DFT results

- Nb$_{4}$Mn$_{3}$Ru [Pmmm]: r²SCAN mean Bader basin volume (Nb) 14.0 Å³, mean Bader basin volume (Mn) 14.2 Å³, mean Bader basin volume (Ru) 18.6 Å³
- SrPt8P2 [C2/m]: r²SCAN mean Bader basin volume (Sr) 15.8 Å³, mean Bader basin volume (Pt) 17.7 Å³, mean Bader basin volume (P) 11.7 Å³
- Ba$_{4}$OI$_{6}$ [P6$_{3}$mc]: r2SCAN+rVV10 mean Bader basin volume (Ba) 27.8 Å³, mean Bader basin volume (O) 17.8 Å³, mean Bader basin volume (I) 49.8 Å³
- SrPd$_{4}$SnP$_{2}$ [P4/mmm]: r²SCAN mean Bader basin volume (Sr) 16.5 Å³, mean Bader basin volume (Pd) 19.1 Å³, mean Bader basin volume (Sn) 17.7 Å³, mean Bader basin volume (P) 17.7 Å³